{"compound": "SrBaCs2Cl6", "space_group": "P4/m", "method": "rSCAN", "remark": "doubtful: it includes the strain energy of another functional's geometry", "excess enthalpy over a mechanical mixture of P4/mbm CsSrCl3 and P4/mbm CsBaCl3 [meV/atom]": 5.170}